Calculated properties

We ran an optimally tuned hybrid (PBE-based, with a spin-orbit correction) on CsLiBr2 [P4/nmm] and found that its calculated excess of the least direct gap over the band gap, by the optimally tuned hybrid is 0.17 eV.
We ran an optimally tuned hybrid (PBE-based) on Li2Si2O5 [Ccc2] and found that its calculated excess of the least direct gap over the band gap, by the optimally tuned hybrid is 0.12 eV, its tuned share of exact exchange at short range is 39.1 % and its spread of the Wannier function that it's tuned on is 1.03 Å².